Compound  Symmetry  System  Theory  Remark  ¹⁷O HFC principal value A_ii (lowest in magnitude) [MHz]  ¹⁷O A-tensor eigenvalue of intermediate magnitude [MHz]  Largest-magnitude principal value of the ¹⁷O hyperfine tensor [MHz]  A_iso^core(¹⁷O) [MHz]
beta-gallium oxide  -  Fe at the Ga position, charge -1, spin 2, on the Ga site with 6 O at a mean 2.00 Å, about Cs symmetry, nucleus: O with 3 Ga at 1.84 to 2.04 Å and 1 Fe at 2.10 Å, 2.1 Å from the atom with the most spin, mean of 3 alike  DFT-HSE06  -  -7.34  -7.67  -12.8  0.92
rutile titanium dioxide  P4_2/mnm, #136  Ir at the Ti position, charge +1, spin 1, about D2h symmetry, nucleus: O with 1 Ir at 1.97 Å and 2 Ti at 1.97 to 1.99 Å, 1.97 Å from the atom with the most spin, mean of 4 alike  DFT-HSE06  -  3.50  4.51  -19.8  5.85
monoclinic HfO2  P21/c  Si on Hf's site next to Zr on Hf's site, charge -1, spin 1/2, about C1 symmetry, nucleus: O with 1 Si at 1.67 Å and 2 Hf at 2.10 to 2.18 Å, 1.67 Å from the atom with the most spin  DFT-HSE06  -  -39.5  -40.3  -67.2  6.49
α-quartz SiO2  P3221  Al on Si's site next to interstitial Na, charge +1, spin 1/2, about C1 symmetry, nucleus: O with 1 Si at 1.61 Å and 1 Al at 1.72 Å, 2.52 Å from the atom with the most spin  DFT-HSE06  HSE06, which gave the structure, may spread the hole too far  22.0  22.8  -107  36.0
hexagonal lanthanum oxide  -  Sn at the La position, charge -2, spin 1/2, about C1 symmetry, nucleus: O with 5 La at 2.39 to 2.88 Å, 3.38 Å from the atom with the most spin  DFT-HSE06  this charge is never the stable one  -6.36  -6.43  -13.3  1.87
α-alumina  R-3c, #167  Ni at the Al position, charge 0, spin 1/2, about C1 symmetry, nucleus: O with 3 Al at 1.84 to 1.94 Å and 1 Ni at 1.94 Å, 1.94 Å from the atom with the most spin  DFT-HSE06  -  -27.9  -28.0  -51.5  5.16